Calculated properties

Cs2GeCl5Br (I4mm), +0.8% uniaxial strain along [110] by PBEsol+D3 → energy relative to the unstrained cell 0.115 meV/atom, uniaxial stress, positive in tension 0.155 GPa
ZrNiCuSi2 (I-4m2), uniaxially strained by -1.2% along [100] by SevenNet-l3i5 (machine-learned potential) → energy relative to the unstrained cell 0.737 meV/atom, uniaxial stress, positive in tension -1.367 GPa
Mg2GeO4 (Imma), -1% uniaxial strain along [001] by rigid-ion Morse (force field) → energy relative to the unstrained cell 0.421 meV/atom, uniaxial stress, positive in tension -1.276 GPa
P2Se (P21/m), (001)-plane biaxial strain: -0.75% by r2SCAN+D3(BJ) → energy relative to the unstrained cell 1.038 meV/atom, mean in-plane stress, positive in tension -1.062 GPa